Simulation summary

the reaction TaH2* + H* → TaH* + H2* on Si-terminated TaSi2(10-12) by harmonic transition-state theory on r2SCAN+rVV10//rev-vdW-DF2 (remark: the same calculation in rev-vdW-DF2 missed its lab check on barriers; the surface itself rearranges) => common logarithm of the rate constant of the forward reaction in s⁻¹ per site, at 200 °C and unit coverages 1.2, common logarithm of the rate constant of the forward reaction in s⁻¹ per site, at 300 °C and unit coverages 3.5, common logarithm of the rate constant of the forward reaction in s⁻¹ per site, at 400 °C and unit coverages 5.1, log10 of the reverse rate coefficient in s⁻¹ per surface site at 300 °C, for unit coverages of the reacting species 8.9
reaction H₂O* + F* → HF* + OH* on Al-terminated θ-CuAl₂(001) by harmonic transition-state theory on optB88-vdW//rev-vdW-DF2 (remark: the same calculation in rev-vdW-DF2 missed its lab check on barriers; a lower minimum lies just before the saddle) => common logarithm of the rate constant of the forward reaction in s⁻¹ per site, at 200 °C and unit coverages 6.3, common logarithm of the rate constant of the forward reaction in s⁻¹ per site, at 300 °C and unit coverages 7.6, common logarithm of the rate constant of the forward reaction in s⁻¹ per site, at 400 °C and unit coverages 8.5
the reaction CH2OH* → HCHO* + H* on Ni-terminated δ-Ni2Si(100) (axes b < a < c) by harmonic transition-state theory on rev-vdW-DF2 (remark: this method missed its lab check on barriers) => log10(kf/s⁻¹) at 200 °C 7.3, log10(kf/s⁻¹) at 300 °C 8.3, log10(kf/s⁻¹) at 400 °C 9.0, log10 of the reverse rate coefficient in s⁻¹ per surface site at 300 °C, for unit coverages of the reacting species 6.1
the reaction CHC(O)O* → CO2* + CH* on Ru(10-11) by harmonic transition-state theory on rev-vdW-DF2 (remark: this method missed its lab check on barriers) => log10(kf/s⁻¹) at 200 °C 7.6, log10(kf/s⁻¹) at 300 °C 8.5, log10(kf/s⁻¹) at 400 °C 9.2, log10 of the reverse rate coefficient in s⁻¹ per surface site at 300 °C, for unit coverages of the reacting species -0.8
the reaction CCCC* → 2 C2* on Mo(321) by harmonic transition-state theory on rev-vdW-DF2 (remark: this method missed its lab check on barriers) => log10(kf/s⁻¹) at 200 °C 10.6, log10(kf/s⁻¹) at 300 °C 11.0, log10(kf/s⁻¹) at 400 °C 11.3, log10 of the reverse rate coefficient in s⁻¹ per surface site at 300 °C, for unit coverages of the reacting species 1.8
the reaction AlH(CH3)2* + TiBr4* → AlH(CH3)2Br* + TiBr3* on Al-terminated γ-TiAl(110) by harmonic transition-state theory on RPBE//rev-vdW-DF2 (remark: may include the slab's own magnetism; the barrier may be too low, as DFT didn't follow the whole path) => common logarithm of the rate constant of the forward reaction in s⁻¹ per site, at 200 °C and unit coverages -1.6, common logarithm of the rate constant of the forward reaction in s⁻¹ per site, at 300 °C and unit coverages 0.9, common logarithm of the rate constant of the forward reaction in s⁻¹ per site, at 400 °C and unit coverages 2.6
elementary step PH₃* + * → PH₂* + H* on Rh(211) by harmonic transition-state theory on rev-vdW-DF2 (remark: this method missed its lab check on barriers; the saddle is mainly another motion than the bond's breaking) => log10(kf/s⁻¹) at 200 °C 11.3, log10(kf/s⁻¹) at 300 °C 11.5, log10(kf/s⁻¹) at 400 °C 11.6, log10 of the reverse rate coefficient in s⁻¹ per surface site at 300 °C, for unit coverages of the reacting species 3.2, log₁₀ of the surface reaction probability per collision from the gas phase at 300 °C 0.0
scission of chemisorbed CH₂CHC into adsorbed CHCHC and adsorbed H on CsCl-type RuSi(110) with Ru/Si termination by harmonic transition-state theory on optB88-vdW//rev-vdW-DF2 (remark: the same calculation in rev-vdW-DF2 missed its lab check on barriers) => log10(kf/s⁻¹) at 200 °C -1.2, log10(kf/s⁻¹) at 300 °C 1.3, log10(kf/s⁻¹) at 400 °C 3.0, log10 of the reverse rate coefficient in s⁻¹ per surface site at 300 °C, for unit coverages of the reacting species 2.6
reaction Ir(MeCp)(chd)* → Ir(cyclo[CH2CHCHCHCHCH])(MeCp)* + H* on Ir(111) precovered with 5.0 O per nm², 1.61 nm² cell, chd: 1,3-cyclohexadiene by harmonic transition-state theory on optB88-vdW//rev-vdW-DF2 (remark: the same calculation in rev-vdW-DF2 missed its lab check on clean surfaces' barriers; may be too fast, as any rise to the separated fragments isn't counted) => log10(kf/s⁻¹) at 200 °C 9.8, log10(kf/s⁻¹) at 300 °C 10.4, log10(kf/s⁻¹) at 400 °C 10.9
elementary step MoF₆(ads) + Si(ads) → MoF₅(ads) + SiF(ads) on the Si-terminated (110) surface of Mo₃Si by harmonic transition-state theory on rev-vdW-DF2 (remark: this method missed its lab check on barriers) => common logarithm of the rate constant of the forward reaction in s⁻¹ per site, at 200 °C and unit coverages 4.2, common logarithm of the rate constant of the forward reaction in s⁻¹ per site, at 300 °C and unit coverages 5.5, common logarithm of the rate constant of the forward reaction in s⁻¹ per site, at 400 °C and unit coverages 6.5, log10 of the reverse rate coefficient in s⁻¹ per surface site at 300 °C, for unit coverages of the reacting species -3.3
elementary step Al(CH₃CH(CH₂)CH₃)3F* + IrF₅* → Al(CH₃CH(CH₂)CH₃)2F* + Ir(CH₃CH(CH₂)CH₃)F₅* on the mixed Al/Ir termination of IrAl(110) by harmonic transition-state theory on RPBE//rev-vdW-DF2 (remark: a bond is so stretched that an adsorbate may be little more than its pieces; the path may rise further; the barrier may be far too high, as the path may not begin at the reactant's lowest pose; the path may not begin at the reactant's pose; only an estimate, as no saddle converged) => common logarithm of the rate constant of the forward reaction in s⁻¹ per site, at 200 °C and unit coverages -18.9, common logarithm of the rate constant of the forward reaction in s⁻¹ per site, at 300 °C and unit coverages -13.3, common logarithm of the rate constant of the forward reaction in s⁻¹ per site, at 400 °C and unit coverages -9.3, log10 of the reverse rate coefficient in s⁻¹ per surface site at 300 °C, for unit coverages of the reacting species -18.9
surface dissociation step SiClF₂* + * → SiF₂* + Cl* on Co/Si-terminated CoSi₂(110) by harmonic transition-state theory on rev-vdW-DF2 (remark: this method missed its lab check on barriers; the saddle has no imaginary mode on a rigid slab) => log10(kf/s⁻¹) at 200 °C 11.1, log10(kf/s⁻¹) at 300 °C 11.4, log10(kf/s⁻¹) at 400 °C 11.6, log10 of the reverse rate coefficient in s⁻¹ per surface site at 300 °C, for unit coverages of the reacting species 12.0
the reaction SiI2OH* → SiI2* + OH* on Si-terminated tetragonal MoSi2(112) by harmonic transition-state theory on rev-vdW-DF2 (remark: this method missed its lab check on barriers; the saddle is mainly another motion than the bond's breaking) => log10(kf/s⁻¹) at 200 °C 10.7, log10(kf/s⁻¹) at 300 °C 11.0, log10(kf/s⁻¹) at 400 °C 11.2
reaction AlH3(N(CH3)3)* → AlH2(N(CH3)3)* + H* on Al/Ni-terminated NiAl(110) precovered with 1.2 acac per nm², 1.64 nm² cell, acac: acetylacetonate by harmonic transition-state theory on rev-vdW-DF2 (remark: this method missed its lab check on clean surfaces' barriers; may be too fast, as any rise to the separated fragments isn't counted) => log10(kf/s⁻¹) at 200 °C 12.4, log10(kf/s⁻¹) at 300 °C 12.6, log10(kf/s⁻¹) at 400 °C 12.6, log10(sr) at 300 °C, with sr the reactive sticking coefficient without blocking by the layer 0.0
surface dissociation step CH₃N(CH₂)CH₂* + * → CH₃N(CH)CH₂* + H* on Al/Rh-terminated RhAl(110) by harmonic transition-state theory on optB88-vdW//rev-vdW-DF2 (remark: the same calculation in rev-vdW-DF2 missed its lab check on barriers) => log10(kf/s⁻¹) at 200 °C 4.8, log10(kf/s⁻¹) at 300 °C 6.2, log10(kf/s⁻¹) at 400 °C 7.3, log10 of the reverse rate coefficient in s⁻¹ per surface site at 300 °C, for unit coverages of the reacting species 5.3
bond scission in adsorbed SiI₂CH₂CHCH₂ yielding SiICH₂CHCH₂* + I* on the Ni/Si termination of NiSi(010) (Miller indices for b < a < c) by harmonic transition-state theory on RPBE//rev-vdW-DF2 => log10(kf/s⁻¹) at 200 °C 8.9, log10(kf/s⁻¹) at 300 °C 9.5, log10(kf/s⁻¹) at 400 °C 9.9, log10 of the reverse rate coefficient in s⁻¹ per surface site at 300 °C, for unit coverages of the reacting species 7.1
surface step CH₃* + O* → CH₂* + OH* on the (111) face of nickel by harmonic transition-state theory on r2SCAN+rVV10//rev-vdW-DF2 (remark: the same calculation in rev-vdW-DF2 missed its lab check on barriers) => common logarithm of the rate constant of the forward reaction in s⁻¹ per site, at 200 °C and unit coverages 1.0, common logarithm of the rate constant of the forward reaction in s⁻¹ per site, at 300 °C and unit coverages 3.1, common logarithm of the rate constant of the forward reaction in s⁻¹ per site, at 400 °C and unit coverages 4.6, log10 of the reverse rate coefficient in s⁻¹ per surface site at 300 °C, for unit coverages of the reacting species 4.1
*Ta(CH₃)₂(NH₂)Cl₂ + *H → *Ta(CH₃)(NH₂)Cl₂ + *CH₄ step over N-terminated ε-phase TaN(101̄1) by harmonic transition-state theory on optB88-vdW//rev-vdW-DF2 (remark: the same calculation in rev-vdW-DF2 missed its lab check on barriers) => common logarithm of the rate constant of the forward reaction in s⁻¹ per site, at 200 °C and unit coverages -2.0, common logarithm of the rate constant of the forward reaction in s⁻¹ per site, at 300 °C and unit coverages 0.7, common logarithm of the rate constant of the forward reaction in s⁻¹ per site, at 400 °C and unit coverages 2.6, log10 of the reverse rate coefficient in s⁻¹ per surface site at 300 °C, for unit coverages of the reacting species -1.5
reaction SiI* → I* + Si* on Si-terminated C49-TiSi2(021) (axes a < c < b) by harmonic transition-state theory on RPBE//rev-vdW-DF2 (remark: the barrier may be too low, as DFT didn't follow the whole path) => log10(kf/s⁻¹) at 200 °C 7.3, log10(kf/s⁻¹) at 300 °C 8.2, log10(kf/s⁻¹) at 400 °C 8.8, log10 of the reverse rate coefficient in s⁻¹ per surface site at 300 °C, for unit coverages of the reacting species 7.7
SiH₂I₂* dissociation to SiHI₂* + H* on Si-terminated PtSi(011) (cell axes ordered b < a < c) by harmonic transition-state theory on optB88-vdW//rev-vdW-DF2 (remark: the same calculation in rev-vdW-DF2 missed its lab check on barriers; the barrier may be too low, as DFT didn't follow the whole path) => log10(kf/s⁻¹) at 200 °C 8.6, log10(kf/s⁻¹) at 300 °C 9.3, log10(kf/s⁻¹) at 400 °C 9.8, log10 of the reverse rate coefficient in s⁻¹ per surface site at 300 °C, for unit coverages of the reacting species -1.9, log₁₀ of the surface reaction probability per collision from the gas phase at 300 °C -2.0
the reaction CCHCH2CH(O)CHC* → CCHCH(O)CH2CC* + H* on W(110) by harmonic transition-state theory on optB88-vdW//rev-vdW-DF2 (remark: the same calculation in rev-vdW-DF2 missed its lab check on barriers) => log10(kf/s⁻¹) at 200 °C 7.8, log10(kf/s⁻¹) at 300 °C 8.7, log10(kf/s⁻¹) at 400 °C 9.4, log10 of the reverse rate coefficient in s⁻¹ per surface site at 300 °C, for unit coverages of the reacting species 0.6
reaction Al(N(CH3)2)(Cp)* → Al(Cp)* + N(CH3)2* on Al-terminated Al3Ti(110) by harmonic transition-state theory on rev-vdW-DF2 (remark: this method missed its lab check on barriers) => log10(kf/s⁻¹) at 200 °C 3.4, log10(kf/s⁻¹) at 300 °C 5.2, log10(kf/s⁻¹) at 400 °C 6.4, log10 of the reverse rate coefficient in s⁻¹ per surface site at 300 °C, for unit coverages of the reacting species 6.6
surface reaction WCl₅* + SiCl₃* ⟶ WCl₄* + SiCl₄* on the Si-terminated tetragonal WSi₂(112) slab by harmonic transition-state theory on rev-vdW-DF2 (remark: this method missed its lab check on barriers; the saddle is mainly another motion than the bond's breaking; a reactant or product has no intact minimum; further bonds break past the saddle) => common logarithm of the rate constant of the forward reaction in s⁻¹ per site, at 200 °C and unit coverages 0.0, common logarithm of the rate constant of the forward reaction in s⁻¹ per site, at 300 °C and unit coverages 1.9, common logarithm of the rate constant of the forward reaction in s⁻¹ per site, at 400 °C and unit coverages 3.3
reaction Cu(acac)* → Cu* + acac* on Cu(111), acac: acetylacetonate by harmonic transition-state theory on rev-vdW-DF2 (remark: this method missed its lab check on barriers) => log10(kf/s⁻¹) at 200 °C 5.7, log10(kf/s⁻¹) at 300 °C 6.9, log10(kf/s⁻¹) at 400 °C 7.8, log10 of the reverse rate coefficient in s⁻¹ per surface site at 300 °C, for unit coverages of the reacting species 11.5